{"formula": "Ga2PdSc4Zn", "sg": "R-3m, no. 166", "xc": "HSE06", "mean density of states in a window of roughly ±0.2 eV centred on EF [states/eV per atom]": 0.346}
{"formula": "PtSeTe", "sg": "P21/m", "xc": "PBEsol", "mean density of states in a window of roughly ±0.4 eV centred on EF [states/eV per atom]": 0.350}
{"formula": "Ir2Zn2B", "sg": "P4/mbm", "case": "neutral Zn vacancy, 40-atom cell", "xc": "r²SCAN", "average outward relaxation of the first-neighbor shell around the defect [Å]": -0.048, "largest atomic shift in the host crystal [Å]": 0.265}
{"formula": "Al3MoN6W2", "sg": "P3m1, no. 156", "case": "In substitutional on Mo (In_Mo), sublattice concentration 1/4", "xc": "r2SCAN+rVV10", "remark": "doubtful: it includes the strain energy of another functional's geometry", "substitution energy E_sub [eV]": 2.53}
{"formula": "Mn2AlSi", "sg": "P4/mmm", "case": "(110) surface, 4.1 Å film", "xc": "r²SCAN", "work function [eV]": 4.57}
{"formula": "BRh6Ti2", "sg": "Fm-3m, no. 225", "case": "neutral B antisite on the Rh site (B_Rh), pure-element reservoirs, 36-atom supercell", "xc": "HSE06", "remark": "doubtful: it includes the strain energy of another functional's geometry", "ΔEf [eV]": 1.25}
{"formula": "ordered Ag3In0.5Al0.5", "sg": "R-3, no. 148", "case": "(11-20) facet, film thickness 3.8 Å", "xc": "r2SCAN+SOC", "mean density of states in a window of roughly ±0.2 eV centred on EF [states/eV per atom]": 0.406}
{"formula": "O6SrTa2", "sg": "P4/mmm, no. 123", "case": "neutral vacant Ta site (Va_Ta), supercell of 36 atoms", "xc": "PBEsol", "total magnetic moment per cell [μB]": 1, "maximum local spin moment [μB]": 0.267}
{"formula": "Cd2SSe7Te2Zn8", "sg": "C2, no. 5", "xc": "r²SCAN", "Se–neighbour distance averaged over the 4 closest atoms [Å]": 2.496, "S–neighbour distance averaged over the 4 closest atoms [Å]": 2.381}
{"formula": "CuPd3Zn", "sg": "Cmcm, no. 63", "xc": "PBEsol", "mean density of states in a window of roughly ±0.4 eV centred on EF [states/eV per atom]": 0.583}
{"formula": "CrNi7", "sg": "P4/mmm", "case": "Mo substituting for Cr, 1 in 4", "xc": "GAM", "remark": "doubtful", "mean density of states in a window of roughly ±0.4 eV centred on EF [states/eV per atom]": 1.404, "electron spin polarization in an energy window around EF [%]": -62.94, "total magnetic moment per cell [μB]": 2.418, "maximum local spin moment [μB]": 2.421}
{"formula": "Cu2Pd5Sb", "sg": "I4/mmm, no. 139", "xc": "HSE06", "mean density of states in a window of roughly ±0.2 eV centred on EF [states/eV per atom]": 0.317}